| crystal | space group | method | result |
|---|---|---|---|
| Mo1 N5 Ta2 | P2₁/c | DFT (r2SCAN) | ρ 8.68 g/cm3; decomposition energy (negative if stable) 89 meV atom⁻¹; cohesive energy per atom 6.61 eV/atom; density of states at the Fermi level 0.04 per eV per atom |
| Ge2 O5 W1 | Immm | DFT (r2SCAN) | ρ 4.68 g/cm3; decomposition energy (negative if stable) 267 meV atom⁻¹; cohesive energy per atom 5.32 eV/atom |